Calculated properties

When triclinic C13H10Cl2N2PtS in P-1, no. 2 is calculated with r2SCAN+rVV10, the distance to the next valence band is 0.00 eV.
We ran r2SCAN+rVV10 on monoclinic La1 Na3 Se6 Y2 in C2/m, no. 12 and found that its distance to the next valence band is 0.00 eV.
We ran r²SCAN on monoclinic F5 O1 Pm3 S1 in Pm, no. 6 and found that its distance to the next valence band is 0.00 eV.
When orthorhombic Cs2 O3 Sn2 in Pnma, no. 62 is calculated with r2SCAN+rVV10, the distance to the next valence band is 0.00 eV.